r2SCANh predicts that Be11CrSe12 (Fdd2) has a calculated band gap of 1.61 eV.
r2SCAN gives a neutral Ga vacancy in V3Ga2N2 (P-6m2) a change of the net moment by a vacancy of 1.14 μB.
r2SCAN predicts that Co4Pt23 (P-31m) has a volume of 14.8 Å³ per atom.
r2SCAN gives Hf2Os4InSb (P4/mmm) a volume of 16.7 Å³ per atom.
r2SCAN predicts that Sc6FePd2 (P-62m) has a volume of 20.2 Å³ per atom.
r2SCAN gives the La11Rh4In9(010) surface (Cmmm) a surface energy of 0.99 J/m².
r2SCAN gives YPaO4 (Fd-3m) a density of 8.18 g/cm³, an energy above competing phases of 24 meV/atom and a cohesive energy of 7.64 eV/atom.
r2SCAN predicts that CdZnTe2 (I-42d) has a formation energy of -0.57 eV per atom.
r2SCAN+D4 predicts that Fr3SbTe3 (P213) has a density of 5.24 g/cm³ and an energy above competing phases of -52 meV/atom.
r2SCAN gives Ta3Ni7Sb2 (P-4m2) a density of 10.71 g/cm³, an energy above competing phases of 174 meV/atom, a cohesive energy of 5.28 eV/atom and a states at Fermi level of 0.59 per eV per atom.
r2SCAN gives a neutral N vacancy in Y2AlN3 (C2/c) (N-rich) a formation energy of 4.05 eV.
r2SCAN+rVV10 predicts that Ge3F8 (P21/c) has a bulk modulus of 31 GPa.
r2SCAN gives NiPd11Zn4 (P-42m) a formation energy of -0.31 eV per atom.
r2SCAN predicts that Lu3InO6 (Ia-3) has a magnetic moment of 0.00 μB per atom.
r2SCAN+rVV10 predicts that Ag7MnGaSn3Te4Se8 (P1) has a volume of 28.0 Å³ per atom.
r2SCAN predicts that the RbKTa2Te2O12(110) surface (C222_1) has a surface energy of 1.04 J/m².
r2SCAN+rVV10 gives (H3O)8NiSn3(Cl2)Cl22·32H2O (P1) a calculated band gap of 1.16 eV.
r2SCAN predicts that NaPd3Si2 (Imm2) has a magnetic moment of 0.00 μB per atom.
r2SCAN+rVV10 gives SrBi4Te4 (P-3m1) a density of 7.46 g/cm³, an energy above competing phases of 40 meV/atom, a cohesive energy of 3.03 eV/atom and a states at Fermi level of 0.02 per eV per atom.
r2SCAN+rVV10 predicts that the GaAlN2(100) surface (Pna2_1) has a surface energy of 2.35 J/m².
HSEsol predicts that Mg31GaAsSe31 (R3m) has a calculated band gap of 2.79 eV.
r2SCAN gives Ta21Se4S3 (C2/m) a formation energy of -0.41 eV per atom.
r2SCAN predicts that Nd10SiO4(AsO4)9 (I-4) (remark: 4f levels left out) has a calculated band gap of 0.27 eV.
r2SCAN+rVV10 gives RhSeCl (R3m) a volume of 20.8 Å³ per atom.
r2SCAN gives H at an interstitial site in Ta7B2C6 (P-3m1) a binding energy of one added H atom of -1.91 eV, a volume that one added H atom takes up of 2.7 Å³ and a change of the cell's net moment with one H atom added of 0.00 μB.
r2SCAN+U predicts that Li4MoO5 (C2/c) has a shear modulus of 42 GPa and a Young's modulus of 106 GPa.
PBEsol predicts that Zr19O4N17 (P3m1) has a density of 7.07 g/cm³, an energy above competing phases of 62 meV/atom and a states at Fermi level of 0.14 per eV per atom.
r2SCAN predicts that NiFeHfTi2Mo17S39 (P1) (remark: the magnetic order is undecided) has a lead of parallel spins over the best other order of 0.0 meV per magnetic atom.
r2SCAN+rVV10 gives the SbTe5(001) surface (P2/m) a work function of 4.76 eV.
r2SCAN+rVV10 predicts that Rb3BAs2 (C2/c) has a density of 3.39 g/cm³, an energy above competing phases of 59 meV/atom and a cohesive energy of 2.93 eV/atom. Experiment gives it a density of 3.334 g/cm³ (monoclinic, single crystal, X-ray density).
r2SCAN+rVV10 predicts that MgAl2Te4 (R-3m) has a shear modulus of 16 GPa and a Young's modulus of 41 GPa.
r2SCAN+rVV10 predicts that the Zr3InN(130) surface (Cmcm) has a surface energy of 1.90 J/m².